A (110)-oriented surface of intermetallic ScHfIr₂ (No. 123) (11.0 Å film) was studied in DFT-HSE06 (remark: doubtful: it includes the strain energy of another functional's geometry), where its γ_surf equals 2.07 J m⁻².
Within MS0, a (110)-oriented surface of HfAs (hafnium arsenide) (No. 63) (10.0 Å film) (remark: doubtful: it includes the strain energy of another functional's geometry) is found to have a γ_surf of 1.68 J m⁻².
A (100)-oriented surface of Zn₃SSeTe (No. 44) (10.1 Å film) was studied in OFR2 (remark: doubtful: it includes the strain energy of another functional's geometry), where its γ_surf equals 0.39 J m⁻².
Within DFT-HSE06, a (010)-oriented surface of intermetallic Ag₃Cu₄ (No. 8) (6.9 Å film) (remark: doubtful: it includes the strain energy of another functional's geometry) is found to have a γ_surf of 1.10 J m⁻².
A (010)-oriented surface of Ca₂HfPbO₆ (calcium hafnium lead oxide) (No. 14) (5.8 Å film) was studied in HISS (remark: doubtful: it includes the strain energy of another functional's geometry), where its γ_surf equals 1.22 J m⁻².
A (112̄0)-oriented surface of ZrNbW₂N₄ (zirconium niobium tungsten nitride) (No. 187) (4.4 Å film) was studied in DFT-PBEsol, where its γ_surf equals 2.16 J m⁻².
The (11-20) surface of CoPt2Cu (R3m) (8.0 Å film) was studied in AM05 (remark: doubtful: it includes the strain energy of another functional's geometry), where its γ_surf equals 2.52 J m⁻².
Within r2SCAN+D3(BJ), a (100)-oriented surface of CaPdAgSi₂ (calcium palladium silver silicide) (No. 119) (6.3 Å film) is found to have a γ_surf of 1.46 J m⁻².